DFT results

Compound & Symmetry & Case & Method & Remark & Result \\
\hline
cubic Y2O3 & Ia-3 & Al on Y's site next to N on O's site, charge 0, C1 symmetry & PBEsol at r²SCAN's lattice & - & mean Al–O distance (defect Al to 3 O neighbours) 1.881 Å; nitrogen–aluminum bond distance in the defect center 1.948 Å \\
wurtzite zinc oxide & P6$_3$mc & Al-vacancy pair (Al$_{Zn}$–V$_{Zn}$), C1 geometry, q = -1 & PBEsol at r²SCAN's lattice & the defect has a further local mode, which wasn't calculated & mean Al–O distance (defect Al to 3 O neighbours) 1.786 Å \\